When neutral interstitial In in Sr2In (#157) (supercell of 27 atoms, under strontium-rich conditions) is calculated with HSE06 (remark: doubtful: it includes the strain energy of another functional's geometry), the formation energy is 0.12 eV.

When a neutral O interstitial in Hf3Zr2S6Se4 (P3m1) (45-atom cell, from the pure elements) is calculated with LDA (remark: doubtful: it includes the strain energy of another functional's geometry), the formation energy is -2.42 eV.

When a neutral Al antisite on the Ni site in ScNi2Al3 (#194) (relative to the pure elements, supercell of 48 atoms) is calculated with HSE06 (remark: doubtful: it includes the strain energy of another functional's geometry), the formation energy is 1.16 eV.

We ran HSE06 on a neutral Al antisite on the Fe site in FeCoNiAl (#216) (relative to the pure elements, supercell of 32 atoms) (remark: doubtful: it includes the strain energy of another functional's geometry) and found that its formation energy is -0.79 eV.

When a neutral Ga vacancy in SrPtGa (#187) (relative to the pure elements, supercell of 24 atoms) is calculated with SevenNet-0 (machine-learned potential), the formation energy is 1.56 eV.

We ran r²SCAN on a neutral N vacancy (next to 1 Ge and 3 Si) in ordered Sn0.5GeSi1.5N4 (#44) (relative to the pure elements, supercell of 28 atoms) and found that its formation energy is 4.40 eV.

When a neutral Fe vacancy in C15 YbFe2 (#227) (supercell of 24 atoms, under ytterbium-rich conditions) is calculated with r²SCAN (remark: doubtful: it includes the strain energy of another functional's geometry), the formation energy is 1.11 eV.

When a neutral Ta vacancy in Hf3Ta2NbC6 (#2) (relative to the pure elements, supercell of 24 atoms) is calculated with HSE06 (remark: doubtful: it includes the strain energy of another functional's geometry), the formation energy is 7.48 eV.

We ran AM05 on a neutral Au antisite on the Ag site (site 6 of 7) in AuAg14Zn (#38) (relative to the pure elements, supercell of 32 atoms) (remark: doubtful: it includes the strain energy of another functional's geometry) and found that its formation energy is -0.17 eV.

When a neutral Li vacancy in Li2UN2 (#164) (relative to the pure elements, supercell of 30 atoms) is calculated with r²SCAN (remark: doubtful: the cell isn't fully relaxed), the formation energy is -0.10 eV.

We ran PBEsol on neutral interstitial Sb in LiCaSb (#62) (relative to the pure elements, supercell of 24 atoms) (remark: doubtful) and found that its formation energy is 2.93 eV.

When a neutral S vacancy in KBiSSe (R3m) (28-atom cell, from the pure elements) is calculated with r²SCAN+SOC (remark: doubtful: it includes the strain energy of another functional's geometry), the formation energy is 2.15 eV.